Computed values

When Rb2Li2ZnCdSe4 (space group C222) is calculated with MACE-MPA-0+D3(BJ) (machine-learned potential), the formation energy from the elements is -1.09 eV atom⁻¹.